DFT results

Compound & System & Functional & Remark & Result \\
\hline
methyl-functionalized amorphous SiO₂ representing SiOCH (Si-CH₃ density 2.8 nm⁻², OH density 1.4 nm⁻²) after the surface reaction O-H* + MoO₂Br₂ → O-MoO₂Br* + HBr & reaction MoO2Br* + H2 → MoHO2* + HBr, in-plane cell area 1.45 nm² & rev-vdW-DF2//r2SCAN+rVV10 & not checked against measurements; one patch of a glass that a learned potential made; the slab may have a lower form & energy barrier with respect to the adsorbed state 1.50 eV; transition-state level, with the zero of energy at the separated reactants 1.44 eV; ΔE_r for forming the adsorbed products from the non-interacting reactants 1.15 eV; overall reaction energy, separated reactants to separated products 1.47 eV; byproduct desorption energy, E_des 0.32 eV \\
Cl-covered Si(110) & reaction H(g) + Cl* → HCl(g) (abstraction by a radical) at a surface Si atom, 1.25 nm² cell & HSE06-D3(BJ)//r2SCAN+rVV10 with a CCSD(T) cluster correction & r2SCAN+rVV10 missed its lab check on barriers; includes the strain of a crowded layer & activation energy with respect to the adsorbed reactant 0.43 eV; ΔE‡ measured from the infinitely separated reactants 0.44 eV; reverse activation energy from the adsorbed products 1.54 eV; energetic span δE, max(E_j − E_i) with state j after state i, desorption included 0.44 eV \\
Ir(111) at a terrace loading of 8.8 F/nm² & etch step *IrF3 + *F → IrF4(g) (the Ir is an adatom, and takes F from the terrace), 1.02 nm² slab cell & rev-vdW-DF2//r2SCAN+rVV10 & not checked against measurements; its electronic state is in doubt & activation energy E_a 0.88 eV; reverse activation energy from the adsorbed products 0.28 eV \\
a-GeS₂ & reaction Ge-S + H2O → Ge-OH + H-S of one molecule with one Ge-S bond, scission of a representative 2.23 Å bond, with 4 S around the attacked germanium and 2 Ge subtending 109° at the leaving sulfur & r2SCAN on r2SCAN+rVV10 geometries & barely checked against measurements; a learned potential made the glass; other bonds change too; probably about 0.2 eV too low, to judge by coupled cluster on molecules; includes the molecule's move from another atom, where it may react more easily & ΔE‡ relative to the molecule's lowest minimum beside the bond 1.04 eV \\
Si0.5Ge0.5(100)-(2×1), with one H on each dimer atom & etch step (*Ge)Ge(OH)3 + H2O(g) + H2O(g) → *GeH + Ge(OH)4(g) + H2O(g) (H2O breaking the last Ge-Ge back bond, with a second H2O as the proton's relay; once the site has reacted with 2 H2O), 1.22 nm² cell & RPBE//r2SCAN+rVV10 & r2SCAN+rVV10 missed its lab check on barriers; a higher saddle may lie on the way; a lower path may exist; one random arrangement of the alloy & reaction barrier with respect to the adsorbed reactant 1.77 eV; relative energy of the transition state, with the separated reactants as zero 1.25 eV; reverse activation energy from the adsorbed products 1.50 eV \\
hydroxylated monoclinic HfO2(-111), with 2.3 terminal OH and 2.3 bridging OH per nm² & reaction O-H* + O-HfBr3* → (O)2HfBr2* + HBr (later ligand exchange; following O-H* + HfBr4 → O-HfBr3* + HBr; the grafted Hf is bonded to two O and one OH of the surface), 1.31 nm² cell & HSE06-D3(BJ)//r2SCAN+rVV10 & r2SCAN+rVV10 missed its lab check on barriers; a lower path may exist; other bonds change too; the saddle may be that of another motion & reaction barrier 2.03 eV; reverse activation energy from the adsorbed products 0.07 eV; energetic span δE, max(E_j − E_i) with state j after state i, desorption included 2.63 eV \\
bare TiN(100) surface & reaction AcOH → OAc* + H* (by O-H scission, with the H going to the surface's N; AcOH = acetic acid), in-plane cell area 1.16 nm² & r2SCAN+rVV10 & this method missed its lab check on barriers; its electronic state is in doubt; the saddle may be that of another motion & energy barrier with respect to the adsorbed state 0.02 eV; transition-state level, with the zero of energy at the separated reactants -1.19 eV; max ΔE‡ from a minimum on the path 0.58 eV \\
amorphous Si₃N₄ with surface densities of 4.3 NH₂ and 4.3 NH per nm² & reaction Mo(cht)(CO)3 → Mo(cht)(CO)2* + CO (Mo(cht)(CO)3 = tricarbonyl(cycloheptatriene)molybdenum), in-plane cell area 1.16 nm² & optB88-vdW//r2SCAN+rVV10 & r2SCAN+rVV10 missed its lab check on barriers; its edge-sharing tetrahedra may be unusually reactive; one patch of a glass that a learned potential made; the slab has a lower form & energy barrier with respect to the adsorbed state 1.47 eV; transition-state level, with the zero of energy at the separated reactants 0.47 eV \\
clean (110) facet of W & reaction HfCp(NMe2)3 → Hf(C5H5)(NMe2)2* + NMe2* (HfCp(NMe2)3 = (cyclopentadienyl)tris(dimethylamido)hafnium), in-plane cell area 1.13 nm² & r2SCAN+rVV10 & this method missed its lab check on barriers; crowded by its periodic images; the adsorbed molecule has a nearly broken bond & energy barrier with respect to the adsorbed state 1.19 eV \\
unpassivated Mo(110) surface & reaction WF5* → WF4* + F* (further dissociation; following WF6 → WF5* + F*; the grafted W is bonded to four Mo of the surface), in-plane supercell area 1.12 nm² & r2SCAN+rVV10 & not checked against measurements & reaction barrier 0.15 eV; energy barrier of the reverse step 0.78 eV \\
ZnF₂(110) slab & ligand transfer F* + Hhfac → hfac* + HF, which hands hfac to a top Zn atom (originally bonded to 5 F), 1.65 nm² slab cell & rev-vdW-DF2//r2SCAN+rVV10 & r2SCAN+rVV10 missed its lab check on barriers; a lower path may exist; no saddle was found; the product has a lower form & reaction barrier with respect to the adsorbed reactant 1.11 eV; highest overall barrier between any state and a later state, with the desorption step counted 1.11 eV \\
fluorinated β-phase Ga₂O₃(010) with 11.6 F per square nanometre & ligand transfer F* + Al(CH3)3 → CH3* + AlF(CH3)2, which hands CH3 to a top Ga atom (originally bonded to 3 F and 2 O; already with 2 CH3 in place of as many F; already 2.8 Å from its original site), 1.37 nm² slab cell & r2SCAN+rVV10 & this method missed its lab check on barriers; a barrierless path may exist; a higher saddle may lie on the way; a lower path may exist; a surface atom is also pulled from its site; the surface is metastable, as it has a lower form & reaction barrier with respect to the adsorbed reactant 0.88 eV; relative energy of the transition state, with the separated reactants as zero -0.55 eV; reverse activation energy from the adsorbed products 0.94 eV \\
amorphous SiO₂ with one OH group per six Si atoms (Si₃₆O₇₅H₆ model) & reaction Si-OH + HF → Si-F + H2O of one molecule with one Si-OH bond, for one reaction site picked to give a low-energy transition state, where O joining 1 H and 1 Si at 122° is displaced from Si bonded to 4 O, breaking a 1.62 Å bond & rev-vdW-DF2 on r2SCAN+rVV10 geometries & barely checked against measurements; the glass is a bond-switching model; probably about 0.2 eV too low, to judge by coupled cluster on molecules; the highest of 2 saddles & ΔE‡ relative to the molecule's lowest minimum beside the bond 0.87 eV \\
amorphous Al₂O₃ with 7.2 × 10¹⁴ F atoms/cm² & reaction MoF6 → MoF5* + F*, in-plane cell area 1.11 nm² & optB88-vdW//r2SCAN+rVV10 & r2SCAN+rVV10 missed its lab check on barriers; a lower, reacted state exists; includes a rearrangement of the surface; one patch of a glass that a learned potential made; the slab has a lower form & energy barrier with respect to the adsorbed state 0.03 eV \\
Ge(100)-(2×1) passivated with one Cl per dimer atom (two per dimer) & etch step (*Ge)GeCl3 + Cl(g) → *Ge• + GeCl4(g) (Cl• breaking the last Ge-Ge back bond; once the site has reacted with 2 Cl2), 1.28 nm² slab cell & HSE06-D3(BJ)//r2SCAN+rVV10 & this method missed its lab check on barriers; includes the strain of a crowded layer; semilocal DFT tends to lower or remove radicals' barriers & reaction barrier with respect to the adsorbed reactant 0.42 eV; reverse activation energy from the adsorbed products 3.63 eV; highest overall barrier between any state and a later state, with the desorption step counted 0.43 eV \\